DFT results

formula	space group	method	result
CrGdCl6	C2	r²SCAN+U+rVV10	intralayer electron effective mass 6.8 m₀; electron density-of-states effective mass 4.5 m₀; 300 K effective density of conduction-band states NC 2.4e+20 per cm³; gap to the next-higher conduction band in the same spin channel 0.05 eV; energy of the opposite-spin conduction band minimum above the CBM 1.12 eV; effective mass of a hole (m*h) 3.7 m₀
LiTi2I6	P-1	r²SCAN+U+rVV10	intralayer electron effective mass 39 m₀; electron density-of-states effective mass 10 m₀; 300 K effective density of conduction-band states NC 8e+20 per cm³; gap to the next-higher conduction band in the same spin channel 0.04 eV; effective mass of a hole (m*h) 25 m₀; intralayer hole effective mass 22 m₀